Simulation summary

low-density non-crystalline InGaZnO<sub>4</sub> (mass density 5.53 g/cm³), O atom (bonded to 1 In, 1 Ga and 1 Zn; 3.50 Å from the defect) at an O vacancy holding two H (charge 0; as two H on metals; the missing O was bonded to 1 Ga and 2 Zn; nearest metals Zn at 1.7 Å, Ga at 2.2 Å, Zn at 2.6 Å, Zn at 3.3 Å and Ga at 3.7 Å); LAK on r2SCAN geometries (remark: such values missed their lab check; a learned potential made the glass; includes a lasting rearrangement of the glass); ¹⁷O quadrupole coupling constant (C_Q): 4.47 MHz